Simulation summary

compound, space group, functional, result
Ga₂S₃, No. 44, "PBEsol, with HSE06's band energies", "percentage of n-type resistivity due to acoustic-phonon scattering, rounded to the nearest 5% 10 %; electron momentum relaxation time 31 fs; μn from full matrix elements, maximum over axes 210 cm² V⁻¹ s⁻¹; magnitude of the Seebeck coefficient at an electron concentration of 10¹⁸ cm⁻³ in that model 290 uV/K; conduction-band density-of-states mass from the HSE06 band structure 0.27 m₀; product of the electron mobility and the 3/2 power of the relative DOS effective mass 27 cm² V⁻¹ s⁻¹"
InZn₂AgS₄, No. 121, "PBEsol, with HSE06's band energies", "percentage of n-type resistivity due to acoustic-phonon scattering, rounded to the nearest 5% 0.00 %; electron momentum relaxation time 55 fs; μn from full matrix elements, maximum over axes 500 cm² V⁻¹ s⁻¹; magnitude of the Seebeck coefficient at an electron concentration of 10¹⁸ cm⁻³ in that model 240 uV/K; conduction-band density-of-states mass from the HSE06 band structure 0.19 m₀; electron mobility perpendicular to the c axis in a tetragonal, trigonal or hexagonal crystal 500 cm² V⁻¹ s⁻¹"
Zn₂SrO₃, No. 71, "PBEsol, with HSE06's band energies", "percentage of n-type resistivity due to acoustic-phonon scattering, rounded to the nearest 5% 0.00 %; electron momentum relaxation time 23 fs; μn from full matrix elements, maximum over axes 130 cm² V⁻¹ s⁻¹; magnitude of the Seebeck coefficient at an electron concentration of 10¹⁸ cm⁻³ in that model 300 uV/K; conduction-band density-of-states mass from the HSE06 band structure 0.31 m₀; product of the electron mobility and the 3/2 power of the relative DOS effective mass 22 cm² V⁻¹ s⁻¹"
CaMg2Sb2, P-3m1, "PBEsol, with HSE06's band energies", "percentage of n-type resistivity due to acoustic-phonon scattering, rounded to the nearest 5% 15 %; electron momentum relaxation time 24 fs; μn from full matrix elements, maximum over axes 180 cm² V⁻¹ s⁻¹; magnitude of the Seebeck coefficient at an electron concentration of 10¹⁸ cm⁻³ in that model 450 uV/K; conduction-band density-of-states mass from the HSE06 band structure 0.98 m₀; acoustic scattering fraction of the p-type resistivity ρac/ρ (nearest 5%) 0.00 %"
spinel CdAl2O4, Fd-3m, "PBEsol, with HSE06's band energies", "percentage of n-type resistivity due to acoustic-phonon scattering, rounded to the nearest 5% 0.00 %; electron momentum relaxation time 57 fs; μn from full matrix elements, maximum over axes 280 cm² V⁻¹ s⁻¹; magnitude of the Seebeck coefficient at an electron concentration of 10¹⁸ cm⁻³ in that model 310 uV/K; conduction-band density-of-states mass from the HSE06 band structure 0.34 m₀; product of the electron mobility and the 3/2 power of the relative DOS effective mass 57 cm² V⁻¹ s⁻¹"
Cd2SiS4, I-42m, "PBEsol, with HSE06's band energies", "percentage of n-type resistivity due to acoustic-phonon scattering, rounded to the nearest 5% 5 %; electron momentum relaxation time 24 fs; μn from full matrix elements, maximum over axes 160 cm² V⁻¹ s⁻¹; magnitude of the Seebeck coefficient at an electron concentration of 10¹⁸ cm⁻³ in that model 300 uV/K; conduction-band density-of-states mass from the HSE06 band structure 0.26 m₀; acoustic scattering fraction of the p-type resistivity ρac/ρ (nearest 5%) 5 %"
chalcopyrite MgGeAs₂, -, "PBEsol, with HSE06's band energies", "percentage of n-type resistivity due to acoustic-phonon scattering, rounded to the nearest 5% 5 %; electron momentum relaxation time 250 fs; μn from full matrix elements, maximum over axes 4100 cm² V⁻¹ s⁻¹; magnitude of the Seebeck coefficient at an electron concentration of 10¹⁸ cm⁻³ in that model 180 uV/K; conduction-band density-of-states mass from the HSE06 band structure 0.11 m₀; acoustic scattering fraction of the p-type resistivity ρac/ρ (nearest 5%) 5 %"
ordered CdSe₀.₅S₀.₅, No. 156, "PBEsol, with HSE06's band energies", "percentage of n-type resistivity due to acoustic-phonon scattering, rounded to the nearest 5% 0.00 %; electron momentum relaxation time 52 fs; μn from full matrix elements, maximum over axes 610 cm² V⁻¹ s⁻¹; magnitude of the Seebeck coefficient at an electron concentration of 10¹⁸ cm⁻³ in that model 220 uV/K; conduction-band density-of-states mass from the HSE06 band structure 0.14 m₀; acoustic scattering fraction of the p-type resistivity ρac/ρ (nearest 5%) 5 %"
La₂Sr₂O₅, No. 64, "PBEsol, with HSE06's band energies", "percentage of n-type resistivity due to acoustic-phonon scattering, rounded to the nearest 5% 0.00 %; electron momentum relaxation time 10 fs; μn from full matrix elements, maximum over axes 23 cm² V⁻¹ s⁻¹; magnitude of the Seebeck coefficient at an electron concentration of 10¹⁸ cm⁻³ in that model 480 uV/K; conduction-band density-of-states mass from the HSE06 band structure 1.38 m₀; product of the electron mobility and the 3/2 power of the relative DOS effective mass 25 cm² V⁻¹ s⁻¹"
ZrMgN₂, No. 141, "PBEsol, with HSE06's band energies", "percentage of n-type resistivity due to acoustic-phonon scattering, rounded to the nearest 5% 5 %; electron momentum relaxation time 84 fs; μn from full matrix elements, maximum over axes 700 cm² V⁻¹ s⁻¹; magnitude of the Seebeck coefficient at an electron concentration of 10¹⁸ cm⁻³ in that model 320 uV/K; conduction-band density-of-states mass from the HSE06 band structure 0.38 m₀; acoustic scattering fraction of the p-type resistivity ρac/ρ (nearest 5%) 10 %"
Ag₂BaO₂, No. 141, "PBEsol, with HSE06's band energies", "percentage of n-type resistivity due to acoustic-phonon scattering, rounded to the nearest 5% 0.00 %; electron momentum relaxation time 7 fs; μn from full matrix elements, maximum over axes 27 cm² V⁻¹ s⁻¹; magnitude of the Seebeck coefficient at an electron concentration of 10¹⁸ cm⁻³ in that model 500 uV/K; conduction-band density-of-states mass from the HSE06 band structure 1.31 m₀; acoustic scattering fraction of the p-type resistivity ρac/ρ (nearest 5%) 5 %"
AlZnSbTe, No. 160, "PBEsol, with HSE06's band energies", "percentage of n-type resistivity due to acoustic-phonon scattering, rounded to the nearest 5% 10 %; electron momentum relaxation time 130 fs; μn from full matrix elements, maximum over axes 1500 cm² V⁻¹ s⁻¹; magnitude of the Seebeck coefficient at an electron concentration of 10¹⁸ cm⁻³ in that model 220 uV/K; conduction-band density-of-states mass from the HSE06 band structure 0.14 m₀; electron mobility perpendicular to the c axis in a tetragonal, trigonal or hexagonal crystal 1400 cm² V⁻¹ s⁻¹"
Zn₄OS₃, No. 215, "PBEsol, with HSE06's band energies", "percentage of n-type resistivity due to acoustic-phonon scattering, rounded to the nearest 5% 0.00 %; electron momentum relaxation time 52 fs; μn from full matrix elements, maximum over axes 390 cm² V⁻¹ s⁻¹; magnitude of the Seebeck coefficient at an electron concentration of 10¹⁸ cm⁻³ in that model 250 uV/K; conduction-band density-of-states mass from the HSE06 band structure 0.22 m₀; acoustic scattering fraction of the p-type resistivity ρac/ρ (nearest 5%) 15 %"
SrTiN2, P4/nmm, "PBEsol, with HSE06's band energies", "percentage of n-type resistivity due to acoustic-phonon scattering, rounded to the nearest 5% 5 %; electron momentum relaxation time 32 fs; μn from full matrix elements, maximum over axes 280 cm² V⁻¹ s⁻¹; magnitude of the Seebeck coefficient at an electron concentration of 10¹⁸ cm⁻³ in that model 410 uV/K; conduction-band density-of-states mass from the HSE06 band structure 0.99 m₀; electron mobility perpendicular to the c axis in a tetragonal, trigonal or hexagonal crystal 280 cm² V⁻¹ s⁻¹"
AlInTe₃, No. 9, "PBEsol, with HSE06's band energies", "percentage of n-type resistivity due to acoustic-phonon scattering, rounded to the nearest 5% 5 %; electron momentum relaxation time 32 fs; μn from full matrix elements, maximum over axes 240 cm² V⁻¹ s⁻¹; magnitude of the Seebeck coefficient at an electron concentration of 10¹⁸ cm⁻³ in that model 380 uV/K; conduction-band density-of-states mass from the HSE06 band structure 0.45 m₀; acoustic scattering fraction of the p-type resistivity ρac/ρ (nearest 5%) 10 %"
SmCsO₂, No. 194, "PBEsol, with HSE06's band energies", "percentage of n-type resistivity due to acoustic-phonon scattering, rounded to the nearest 5% 0.00 %; electron momentum relaxation time 12 fs; μn from full matrix elements, maximum over axes 50 cm² V⁻¹ s⁻¹; magnitude of the Seebeck coefficient at an electron concentration of 10¹⁸ cm⁻³ in that model 460 uV/K; conduction-band density-of-states mass from the HSE06 band structure 1.16 m₀; electron mobility perpendicular to the c axis in a tetragonal, trigonal or hexagonal crystal 50 cm² V⁻¹ s⁻¹"
Ag2BeSnS4, I-42m, "PBEsol, with HSE06's band energies", "percentage of n-type resistivity due to acoustic-phonon scattering, rounded to the nearest 5% 0.00 %; electron momentum relaxation time 61 fs; μn from full matrix elements, maximum over axes 460 cm² V⁻¹ s⁻¹; magnitude of the Seebeck coefficient at an electron concentration of 10¹⁸ cm⁻³ in that model 280 uV/K; conduction-band density-of-states mass from the HSE06 band structure 0.24 m₀; electron mobility perpendicular to the c axis in a tetragonal, trigonal or hexagonal crystal 460 cm² V⁻¹ s⁻¹"